Calculated properties

crystal; system; method; remark; result
aqueous cleavage of the Si-O bond of Si(OH)3-OH by HF2⁻ with NH4⁺; associative route in 1 M pre-associated etchant with 3 extra explicit solvent waters; ωB97M-V/SMD//B3LYP-D4; this method missed its lab check; "Gibbs energy barrier at 25 °C (largest rise from the reactants or any minimum reached first) 48.4 kJ/mol; log10 of the Eyring rate per bond in s⁻¹ (25 °C, 1 mol/L of preassociated etchant) 4.3"
rupture of the silicon–oxygen bond of the low-k organosilicate model compound Si(CH3)2(OH)-OSi(OH)3 by the OH⁻ anion in an aqueous medium; explicit solvation by 3 further H2O, 1 mol dm⁻³ etchant, by an associative mechanism; r2SCAN-D4/SMD//B3LYP-D4; this method missed its lab check; "Gibbs energy barrier at 25 °C (largest rise from the reactants or any minimum reached first) 83.6 kJ/mol; log10 of the Eyring rate per bond in s⁻¹ (25 °C, 1 mol/L of etchant) -1.8"
GeH(GeH3)F-H + H2O2 reaction (Ge–H oxidation, aqueous, Ge cluster model); with 3 extra explicit solvent waters and 1 molar etchant, an alternative (concerted oxidation) to the lowest-lying pathway found; r2SCAN-D4/SMD//B3LYP-D4; "this method missed its lab check; ωB97M-V's barriers for Ge and SiGe are far above those from measured etch rates"; Gibbs energy barrier at 25 °C (largest rise from the reactants or any minimum reached first) 92.7 kJ/mol
Si–Si oxidation by HO2⁻(aq) in silicon modeled as the SiH2(OH)-SiH2SiH3 cluster; 3 more waters included explicitly, 1 mol dm⁻³ etchant, oxidation proceeds stepwise; LC-ωPBE-D3(BJ)/SMD//B3LYP-D4; this method missed its lab check; "Gibbs energy barrier at 25 °C (largest rise from the reactants or any minimum reached first) 44.4 kJ/mol; log10 of the Eyring rate per bond in s⁻¹ (25 °C, 1 mol/L of etchant) 5.0"
scission of the B–O bond in the borosilicate glass model cluster B(OH)2-OSi(OH)3 by aqueous NH2O⁻; explicit solvation by 3 further H2O, 1 mol dm⁻³ etchant, by an associative mechanism; LC-ωPBE-D3(BJ)/SMD//B3LYP-D4; this method missed its lab check; "Gibbs energy barrier at 25 °C (largest rise from the reactants or any minimum reached first) 50.9 kJ/mol; log10 of the Eyring rate per bond in s⁻¹ (25 °C, 1 mol/L of etchant) 3.9"
the aqueous cleavage of the Si-O bond of SiH(OH)2-OSiH3 (a cluster model of hydrogen silsesquioxane) by acid hydrolysis with H3O⁺; 3 further explicit waters, etchant at 1 mol/L, associative path; DLPNO-CCSD(T)/CBS//B3LYP-D4 plus ωB97M-V/SMD solvation; "this method missed its lab check; probably too high, as the hydronium must stay beside the bond"; "Gibbs energy barrier at 25 °C (largest rise from the reactants or any minimum reached first) 89.4 kJ/mol; log10 of the Eyring rate per bond in s⁻¹ (25 °C, 1 mol/L of etchant) -2.9"
the aqueous cleavage of the Sn-O bond of Sn(OH)3-OSn(OH)3 (a cluster model of SnO2) by acid hydrolysis with H3O⁺; 6 further explicit waters, etchant at 1 mol/L, hydrolysis; ωB97M-V/C-PCM//B3LYP-D4; "this method missed its lab check; the metal has fewer neighbors than in many solids, so may react far more easily than its film; the metal may hold too few waters; ωB97M-V's barriers on metals are below measured ones; forms with a further bridge, which can be much lower, were left out"; "Gibbs energy barrier at 25 °C (largest rise from the reactants or any minimum reached first) 49.8 kJ/mol; log10 of the Eyring rate per bond in s⁻¹ (25 °C, 1 mol/L of etchant) 4.1"
Si(SiH3)(OH)2-SiH3 + 2 HF (aqueous Si–Si cleavage, Si cluster model); associative route in 1 M pre-associated etchant with 3 extra explicit solvent waters; PBE0-D3(BJ)/SMD//B3LYP-D4; this method missed its lab check; "Gibbs energy barrier at 25 °C (largest rise from the reactants or any minimum reached first) 77.4 kJ/mol; log10 of the Eyring rate per bond in s⁻¹ (25 °C, 1 mol/L of preassociated etchant) -0.8"
aqueous oxidation of the Ge-Si bond of GeH-Si at a corner of a ten-atom cage cut from silicon and capped with H, as on a (111) face, with Si elsewhere (a cluster model of SiGe) by HO2⁻; 3 more waters included explicitly, 1 mol dm⁻³ etchant, oxidation proceeds stepwise; r2SCAN-D4/SMD//B3LYP-D4; "this method missed its lab check; ωB97M-V's barriers for Ge and SiGe are far above those from measured etch rates"; "Gibbs energy barrier at 25 °C (largest rise from the reactants or any minimum reached first) 41.3 kJ/mol; log10 of the Eyring rate per bond in s⁻¹ (25 °C, 1 mol/L of etchant) 5.6"
hydrolytic Si–O scission aided by H3PO4(aq) in the Si(CH3)(OH)2-OSi(OH)3 cluster representing a low-k SiCOH dielectric; 3 extra explicit H2O, [etchant] = 1 M, direct route, no adduct; PBE0-D3(BJ)/SMD//B3LYP-D4; this method missed its lab check; "Gibbs energy barrier at 25 °C (largest rise from the reactants or any minimum reached first) 80.5 kJ/mol; log10 of the Eyring rate per bond in s⁻¹ (25 °C, 1 mol/L of etchant) -1.3"
Si–O bond cleavage in SiF3-OSi(OH)3 (a cluster model of SiO2) by NH2O⁻ in aqueous solution; explicit solvation by 3 further H2O, 1 mol dm⁻³ etchant, by an associative mechanism; LC-ωPBE-D3(BJ)/SMD//B3LYP-D4; this method missed its lab check; "Gibbs energy barrier at 25 °C (largest rise from the reactants or any minimum reached first, even off the path) 55.4 kJ/mol; log10 of the Eyring rate per bond in s⁻¹ (25 °C, 1 mol/L of etchant) 3.1"
the aqueous cleavage of the Si-C bond of Si(OH)3-CH3 (a cluster model of a low-k organosilicate) by OH⁻; 3 further explicit waters, etchant at 1 mol/L, associative path; LC-ωPBE-D3(BJ)/SMD//B3LYP-D4; this method missed its lab check; "Gibbs energy barrier at 25 °C (largest rise from the reactants or any minimum reached first) 142.1 kJ/mol; log10 of the Eyring rate per bond in s⁻¹ (25 °C, 1 mol/L of etchant) -12.1"
the aqueous cleavage of the Si-N bond of Si(OH)3-NH2 (a cluster model of silicon nitride) by OH⁻ with N(CH3)4⁺; 3 further explicit waters, etchant at 1 mol/L, its parts already together, an alternative to the lowest path found, associative path; r2SCAN-D4/SMD//B3LYP-D4; "this method missed its lab check; ωB97M-V's Si-N barriers are far below those from measured etch rates"; Gibbs energy barrier at 25 °C (largest rise from the reactants or any minimum reached first) 54.7 kJ/mol
the aqueous cleavage of the Zr-O bond of Zr(OH)2F-OZr(OH)3 (a cluster model of ZrO2) by HF with H3O⁺; 3 further explicit waters, etchant at 1 mol/L, its parts already together, a path on which the metal first binds the new group; ωB97M-V/C-PCM//B3LYP-D4; "this method missed its lab check; the metal has fewer neighbors than in many solids, so may react far more easily than its film; the metal may hold too few waters; ωB97M-V's barriers on metals are below measured ones; forms with a further bridge, which can be much lower, were left out"; "Gibbs energy barrier at 25 °C (largest rise from the reactants or any minimum reached first) 73.8 kJ/mol; log10 of the Eyring rate per bond in s⁻¹ (25 °C, 1 mol/L of preassociated etchant) -0.1"
aqueous cleavage of the In-N bond of [In(OH)3-NH2]⁻ (a cluster model of InN in an alkali) by HF with H3O⁺; reactants plus 3 explicit H2O, preformed etchant complex conc. 1 M, incoming group attaches to the metal first; r2SCAN-D4/SMD//B3LYP-D4; "this method missed its lab check; the metal has fewer neighbors than in many solids, so may react far more easily than its film; the metal may hold too few waters; ωB97M-V's barriers on metals are below measured ones"; "Gibbs energy barrier at 25 °C (largest rise from the reactants or any minimum reached first) 48.9 kJ/mol; log10 of the Eyring rate per bond in s⁻¹ (25 °C, 1 mol/L of preassociated etchant) 4.2"
F⁻-induced Ge–N scission under aqueous conditions in the Ge(OH)3-NHGe(OH)3 cluster model of an oxidized germanium nitride surface; explicit solvation by 3 further H2O, 1 mol dm⁻³ etchant, by an associative mechanism; PBE0-D3(BJ)/SMD//B3LYP-D4; this method missed its lab check; "Gibbs energy barrier at 25 °C (largest rise from the reactants or any minimum reached first) 45.0 kJ/mol; log10 of the Eyring rate per bond in s⁻¹ (25 °C, 1 mol/L of etchant) 4.9"
the aqueous cleavage of the Si-O bond of SiF3-OSiH3 (a cluster model of SiO2) by water (helped by F⁻); 3 further explicit waters, etchant at 1 mol/L, an alternative to the lowest path found, associative path; LC-ωPBE-D3(BJ)/SMD//B3LYP-D4; "this method missed its lab check; rough, as a constrained structure stands in for a saddle"; Gibbs energy barrier at 25 °C (largest rise from the reactants or any minimum reached first) 61.1 kJ/mol
aqueous-phase acidic hydrolysis of the silicon–nitrogen bond by H3O⁺ in silicon nitride modeled as the Si(NHSiH3)(NH2)2-NH2 cluster; explicit solvation by 3 further H2O, 1 mol dm⁻³ etchant, by an associative mechanism; ωB97M-V/C-PCM//B3LYP-D4; "this method missed its lab check; ωB97M-V's Si-N barriers are far below those from measured etch rates"; "Gibbs energy barrier at 25 °C (largest rise from the reactants or any minimum reached first) 28.5 kJ/mol; log10 of the Eyring rate per bond in s⁻¹ (25 °C, 1 mol/L of etchant) 7.8"
the aqueous cleavage of the Si-O bond of Si(OSiH3)2F-OSiH3 (a cluster model of SiO2) by water (helped by ethylenediamine); 3 further explicit waters, etchant at 1 mol/L, associative path; LC-ωPBE-D3(BJ)/SMD//B3LYP-D4; this method missed its lab check; "Gibbs energy barrier at 25 °C (largest rise from the reactants or any minimum reached first) 42.6 kJ/mol; log10 of the Eyring rate per bond in s⁻¹ (25 °C, 1 mol/L of etchant) 5.3"
Si–Si oxidation in Si(SiH3)F2–SiH3 (Si cluster model) by CH3COOOH(aq); 3 more waters included explicitly, 1 mol dm⁻³ etchant, oxidation proceeds stepwise; ωB97M-V/C-PCM//B3LYP-D4; this method missed its lab check; "Gibbs energy barrier at 25 °C (largest rise from the reactants or any minimum reached first) 72.2 kJ/mol; log10 of the Eyring rate per bond in s⁻¹ (25 °C, 1 mol/L of etchant) 0.2"
the aqueous cleavage of the Si-C bond of Si(OH)3-CH=CH2 (a cluster model of a low-k film, as made or after a plasma) by HF; 3 further explicit waters, etchant at 1 mol/L, an alternative to the lowest path found, direct path with no adduct; r2SCAN-D4/SMD//B3LYP-D4; this method missed its lab check; Gibbs energy barrier at 25 °C (largest rise from the reactants or any minimum reached first) 121.1 kJ/mol
the aqueous cleavage of the Si-O bond of SiF2-O in the ring SiF2O(SiH2O)4 (a cluster model of SiO2) by water; 3 further explicit waters, in pure water, an alternative to the lowest path found, associative path; ωB97M-V/C-PCM//B3LYP-D4; this method missed its lab check; Gibbs energy barrier at 25 °C (largest rise from the reactants or any minimum reached first) 57.8 kJ/mol
Si–O bond cleavage in Si(OSiH3)2F-OSiH3 (a cluster model of SiO2) by HF in aqueous solution; 3 additional explicit water molecules, 1 M etchant, associative pathway, not the lowest path found; PBE0-D3(BJ)/SMD//B3LYP-D4; this method missed its lab check; Gibbs energy barrier at 25 °C (largest rise from the reactants or any minimum reached first) 53.2 kJ/mol
cleavage of the Ge-H bond in GeF3-H by aqueous F⁻; explicit solvation by 3 further H2O, 1 mol dm⁻³ etchant, by an associative mechanism; ωB97M-V/C-PCM//B3LYP-D4; "this method missed its lab check; ωB97M-V's barriers for Ge and SiGe are far above those from measured etch rates"; "Gibbs energy barrier at 25 °C (largest rise from the reactants or any minimum reached first, even off the path) 101.4 kJ/mol; log10 of the Eyring rate per bond in s⁻¹ (25 °C, 1 mol/L of etchant) -5.0"
the aqueous cleavage of the Si-N bond of Si(CH3)(OH)2-NHSiH3 (a cluster model of SiCN) by water; 3 further explicit waters, in pure water, associative path; r2SCAN-D4/SMD//B3LYP-D4; "this method missed its lab check; ωB97M-V's Si-N barriers are far below those from measured etch rates"; "Gibbs energy barrier at 25 °C (largest rise from the reactants or any minimum reached first) 83.7 kJ/mol; log10 of the Eyring rate per bond in s⁻¹ (25 °C, in pure water) -1.9"
aqueous cleavage of the Si-Si bond of SiH2(OH)-SiH2CH3 (a cluster model of carbon-doped silicon) by OH⁻; explicit solvation by 3 further H2O, 1 mol dm⁻³ etchant, by an associative mechanism; ωB97M-V/C-PCM//B3LYP-D4; this method missed its lab check; "Gibbs energy barrier at 25 °C (largest rise from the reactants or any minimum reached first) 48.7 kJ/mol; log10 of the Eyring rate per bond in s⁻¹ (25 °C, 1 mol/L of etchant) 4.3"
aqueous-phase rupture of the Nb–N linkage in NbO(OH)2-NHNbO(OH)2, a molecular model of surface-oxidised niobium nitride, by HF together with H3O⁺; reactants plus 3 explicit H2O, preformed etchant complex conc. 1 M, incoming group attaches to the metal first; LC-ωPBE-D3(BJ)/SMD//B3LYP-D4; "this method missed its lab check; the metal has fewer neighbors than in many solids, so may react far more easily than its film; the metal may hold too few waters; ωB97M-V's barriers on metals are below measured ones; forms with a further bridge, which can be much lower, were left out"; "Gibbs energy barrier at 25 °C (largest rise from the reactants or any minimum reached first) 44.7 kJ/mol; log10 of the Eyring rate per bond in s⁻¹ (25 °C, 1 mol/L of preassociated etchant) 5.0"
aqueous oxidation of the Si-Si bond of SiF-Si across the dimer of a nine-atom cage cut from Si(100) and capped with H (a cluster model of silicon) by peracetic acid; 3 more waters included explicitly, 1 mol dm⁻³ etchant, oxidation proceeds stepwise; ωB97M-V/SMD//B3LYP-D4; this method missed its lab check; "Gibbs energy barrier at 25 °C (largest rise from the reactants or any minimum reached first) 69.9 kJ/mol; log10 of the Eyring rate per bond in s⁻¹ (25 °C, 1 mol/L of etchant) 0.5; log10 of the second-order Eyring rate constant per bond in L mol⁻¹ s⁻¹ (25 °C, dilute limit) 0.5"
Sn–O bond cleavage in Sn(OH)3-OSn(OH)3 (a cluster model of SnO2) by OH⁻ in aqueous solution; 3 extra explicit H2O, [etchant] = 1 M, hydrolysis pathway; PBE0-D3(BJ)/SMD//B3LYP-D4; "this method missed its lab check; the metal has fewer neighbors than in many solids, so may react far more easily than its film; the metal may hold too few waters; ωB97M-V's barriers on metals are below measured ones; forms with a further bridge, which can be much lower, were left out"; "Gibbs energy barrier at 25 °C (largest rise from the reactants or any minimum reached first) 38.8 kJ/mol; log10 of the Eyring rate per bond in s⁻¹ (25 °C, 1 mol/L of etchant) 6.0"
Si–O bond cleavage in Si(OH)3-OH by HF with H3O⁺ in aqueous solution; associative route in 1 M pre-associated etchant with 3 extra explicit solvent waters; DLPNO-CCSD(T)/CBS//B3LYP-D4 plus ωB97M-V/SMD solvation; this method missed its lab check; "Gibbs energy barrier at 25 °C (largest rise from the reactants or any minimum reached first) 67.3 kJ/mol; log10 of the Eyring rate per bond in s⁻¹ (25 °C, 1 mol/L of preassociated etchant) 1.0"
the aqueous cleavage of the Si-O bond of Si(CH3)(OH)2-OH (a cluster model of a low-k organosilicate) by H3PO4; 3 further explicit waters, etchant at 1 mol/L, associative path; r2SCAN-D4/SMD//B3LYP-D4; this method missed its lab check; "Gibbs energy barrier at 25 °C (largest rise from the reactants or any minimum reached first) 65.5 kJ/mol; log10 of the Eyring rate per bond in s⁻¹ (25 °C, 1 mol/L of etchant) 1.3"
Si nitride Si-N scission by H2SO4 (Si(NHSiH3)2(OH)-NHSiH3 cluster, aqueous phase); associative route in 1 M pre-associated etchant with 3 extra explicit solvent waters; ωB97M-V/C-PCM//B3LYP-D4; "this method missed its lab check; ωB97M-V's Si-N barriers are far below those from measured etch rates"; "Gibbs energy barrier at 25 °C (largest rise from the reactants or any minimum reached first) 21.0 kJ/mol; log10 of the Eyring rate per bond in s⁻¹ (25 °C, 1 mol/L of preassociated etchant) 9.1"